Simulation summary

[PBEsol on r2SCAN+rVV10 geometries] rutile-phase TiO₂ containing 1 Al in place of Ti and 1 Cl in place of O per 8 formula units, lowest-energy config. found, stress = 0, SG Cm, ideal rutile axes, a ≤ b (remark: not checked against measurements): mean Born effective charge Z*aa of O = -2.69 e, avg. O Born effective charge (BEC, bb component) = -2.69 e, site-averaged BEC of O along c = -3.32 e, mean Born effective charge Z*aa of Cl = -1.25 e, avg. Cl Born effective charge (BEC, bb component) = -1.25 e, site-averaged BEC of Cl along c = -1.32 e
[DFT-LDA] rutile-phase TiO₂ containing 2 Ta in place of Ti and 2 N in place of O per 8 formula units, stress-free P1 phase, most stable arrangement tested, ideal rutile frame with a ≤ b, single-domain state at fixed strain and 0 K (remark: the same calculation in r2SCAN+rVV10 missed its lab check; undoped rutile TiO2 comes out much too soft): static relative permittivity εr (lowest principal value) = 119, second-largest eigenvalue of the total (electronic + ionic) dielectric tensor = 135, largest eigenvalue of the static dielectric tensor = 157
[RPBE//r2SCAN+rVV10] initially clean a-InGaZnO₄ after O → 2 F exchange at 3.4 O sites per nm², removal of one surface atom as ZnF2(g), 1.16 nm² surface cell (remark: not checked against measurements; a rebuilt layer, which a real surface needn't reach; an upper bound; one patch of a glass that a learned potential made): removal energy at the easiest site found, with any ligands taken from the surface = 2.33 eV
[r2SCAN+rVV10] HfO₂ (Pca2₁), (101) layer strained biaxially by +3%, no domain walls, long axis as 1 and polarization direction as 3, fluorite taken as the nonpolar reference (remark: not checked against measurements): stress-form piezoelectric constant (e31) = -3.72 C/m2, stress-form piezoelectric constant (e32) = -2.13 C/m2, stress-form piezoelectric constant (e15) = -0.56 C/m2, stress-form piezoelectric constant (e24) = 0.62 C/m2